Crystal & System & Method & Remark & FS energy w.r.t. neutral passivated site + h⁺ at E$_{VBM}$(Si) [eV] \\
\hline
Si4O5N2 on Si(001) & Si dangling bond (backed by three Si, a centre of the Pb family) near the interface, 0.9 Å into the Si from interface 1, total charge +1, reaction: Si-H → bare Si + H on a nearby anion & HISS & one path at one site in one model; the same calculation in HSE06 missed its lab check & 1.11 \\